DFT results

- organosilicate glass (SiCOH) with two methyl groups to three Si (modelled as Si27C18O45H54), reaction Si-CH3 + H2S → Si-SH + CH4 of one molecule with one Si-CH3 bond, at one 1.83 Å bond picked as typical, with the attacked Si bonded to 3 O and 1 C, and the leaving C to 3 H and 1 Si at angles of 109°, 110° and 113° to the bond: transition-state theory on r2SCAN+rVV10 (remark: not checked against measurements; the glass is a bond-switching model; other bonds change too; no tunnelling or back reaction) log10 of the attempt frequency in s⁻¹ at 25 °C, including the zero-point energy factor 12.2, log10 rate coefficient (s⁻¹, molecule already at the bond, 400 °C) -7.8, log₁₀ of the pseudo-first-order rate constant per bond in s⁻¹, in equilibrium with gas at 1 bar and 400 °C -11.8, log10 of the attempt frequency in s⁻¹ at 400 °C, including the zero-point energy factor 11.6, log10 rate coefficient (s⁻¹, molecule already at the bond, 900 °C) 0.3, log₁₀ of the pseudo-first-order rate constant per bond in s⁻¹, in equilibrium with gas at 1 bar and 900 °C -4.6